Calculated properties

We ran SevenNet-l3i5 (machine-learned potential) on rock-salt SiC [Fm-3m] and found that its relative total energy (R3m phase taken as zero) is 745.8 meV/atom.